Calculated properties

Au5Hf (010) surface (Cmmm), thickness t = 12.0 Å | vdW-DF-C09 | near-Fermi-level density of states (DOS, window half-width ≈ 0.2 eV): 0.541 states/eV per atom
Y3MgN (10-10) surface (R-3c), thickness t = 7.9 Å | BEEF-vdW | near-Fermi-level density of states (DOS, window half-width ≈ 0.2 eV): 0.945 states/eV per atom